Calculations on MgRuGa in Amm2 with r²SCAN yield an unscreened plasma frequency of 4.27 eV, an rms band velocity at the Fermi level of 5.12 ×10⁵ m/s, a resistivity–mean free path product (ρλ) of 14.8 ×10⁻¹⁶ Ω m², a plasma frequency along the direction where it is lowest of 4.09 eV, a maximum plasma frequency of 4.37 eV and a resistivity–mean free path product along the best axis of 13.5 ×10⁻¹⁶ Ω m².